compound	system	functional	remark	result
amorphous HfO2 with 6.7 OH per nm²	reaction O-H* + Hf(NMe2)4 → O-Hf(NMe2)3* + HNMe2 (Hf(NMe2)4 = tetrakis(dimethylamido)hafnium) at a full inhibitor layer of pivalic acid (bound by tBuCOOH + OH* → C5H9O2* + H2O; 3.3 per nm²), 1.19 nm² cell	r²SCAN+rVV10	a surface atom is drawn up, over an unknown barrier; an unconfirmed saddle; one patch of a glass that a learned potential made	H–N distance of the forming or breaking bond in the activated complex 1.50 Å; Hf–O distance of the forming or breaking bond in the activated complex 2.33 Å; O–H distance of the forming or breaking bond in the activated complex 1.09 Å; Hf–N distance of the forming or breaking bond in the activated complex 2.23 Å
In-Ga-Zn oxide (amorphous, 1:3:2 metal atomic ratio)	O atom (neighbours Ga at 1.82 Å (which has 5 O), Zn at 1.91 Å (4 O), Zn at 2.07 Å (5 O)), pristine, quenched model 4, 1 eV broadening, energies calibrated against the measured ZnO peak	r²SCAN with a full core hole	such values missed their lab check; a learned potential made the glass	O K-edge absorption onset at a cross section of 0.25 Mb 532.13 eV; O K-edge XAS centroid (528–548 eV) 538.65 eV; energy position of peak 1 of 4 in the O K-edge X-ray absorption near-edge structure 534.5 eV; energy position of oxygen K-edge XANES peak 2 of 4 537.0 eV; position of the 3rd of 4 oxygen K-edge X-ray absorption peaks 539.4 eV; location of the 4th of 4 maxima in the O K-edge absorption cross-section 546.7 eV